Simulation summary

Formula  Space group  Functional  Bulk elastic modulus [GPa]
tetragonal BiOI  P4/nmm  RPBE+D3  31